First-principles data

Formula & Space group & System & Functional & Result \\
\hline
monoclinic NiSi$_{2}$P$_{3}$ & Cm, monoclinic & - & AM05 & N(E) within ~0.4 eV of E$_{F}$ 0.315 states/eV per atom \\
tetragonal SrRuAs & P4/nmm, tetragonal & - & r²SCAN+D3(BJ) & average volume per atom 25.0 Å^3/atom \\
monoclinic Ti$_{2}$NbVO$_{8}$ & P2/m, monoclinic & biaxial ε$_{∥}$ = +1%, (001) plane & PBEsol & average volume per atom 10.7 Å^3/atom \\
hexagonal Mg$_{2}$LaZnSb$_{3}$ & P6$_{3}$/mmc, hexagonal & - & PET-OMAD-S+D3(BJ) (machine-learned potential) & frequency of the lowest Γ-point optical mode (negative values denote imaginary frequencies) -48.12 cm-1 \\